Computed values

* pseudobrookite Sc2TiO5: r2SCAN conduction-band effective mass 3.48 m_0
* Al8P5Sb3 in Amm2: PET-OMat-S (machine-learned potential) Debye temperature from elastic wave velocities 388.3 K
* MnMoIr6 in P-6m2, spins parallel: PBEsol length of lattice vector a 5.439 Å, unit cell dimension c 4.337 Å, crystal density 19.49 g/cm3, mean NN distance 2.674 Å
* La3Sc2In2N7 in I4/mmm, constrained to the Y3Sc2In2N7 lattice: r2SCAN mean NN distance 2.204 Å, mean bond length between the La site and its 6 nearest neighbours 2.445 Å
* NbCo2 in P63/mmc: rVV10 electronic DOS in a window of about ±0.4 eV centered on the Fermi energy 1.503 states/eV per atom, spin polarisation of the electronic states near the Fermi level -2.71 %, highest spin moment of any atom 0.213 μ_B
* Ti6Sc2N in P-3m1: PET-OMAD-S (machine-learned potential) bulk modulus K 90 GPa
* Ba2RuZnO6 in I4/mmm, constrained to the Sr2RuZnO6 lattice: r2SCAN electronic DOS in a window of about ±0.2 eV centered on the Fermi energy 0.479 states/eV per atom, spin polarisation of the electronic states near the Fermi level 100 %, isotropic shear modulus μ (Hill approximation) 83.91 GPa, aggregate Young's modulus Y (VRH) 220.3 GPa, highest spin moment of any atom 1.149 μ_B, ν_H 0.313
* NiPtF6 in P312: r2SCAN-L net magnetization 0.25 Bohr magnetons per atom [expt.: NiPtF6 (phase not stated): saturation moment per atom = 0.138 μB (4.2 K)]